Simulation summary

[HSE06 on r2SCAN geometries] amorphous InGaZnO4, O atom (bonded to 1 In, 1 Ga and 2 Zn; 2.86 Å from the defect) at an O vacancy holding one H (charge +1; as H on metal; the missing O was bonded to 1 In, 1 Ga and 2 Zn; nearest metals Ga at 2.0 Å, Zn at 2.2 Å, Zn at 2.4 Å, In at 3.0 Å and Ga at 3.1 Å) (remark: such values missed their lab check; a learned potential made the glass): C_Q(¹⁷O) = 3.33 MHz